compound  case  functional  remark  ratio of reverse rate constants for H and D, k_r(H)/k_r(D), at 125 °C  ratio of reverse rate constants for H and D, k_r(H)/k_r(D), at 400 °C
Si dangling bond back-bonded to three O atoms near the SiO2/Si(110) interface  4.3 Å into the amorphous SiO2 from interface 2, total charge 0, reaction: Si-H + HF → Si-F + H2  r2SCAN + harmonic transition-state theory  one path at one site in one model; only H's modes are counted; no tunnelling; not checked against measurements  1.6  1.8
Si-centred dangling bond with mixed Si₂O back-bonding near SiO2 on Si-strained Si0.75Ge0.25(001)  0.7 Å into the Si0.75Ge0.25 from interface 2, total charge 0, reaction: Si• + H2O → Si-OH + H  r2SCAN + harmonic transition-state theory  one path at one site in one model; the bonds that change differ from those named; the released atom ends up bonded, not free; only one step of a longer route, starting from an intermediate; only H's modes are counted; no tunnelling; not checked against measurements  2.5  1.8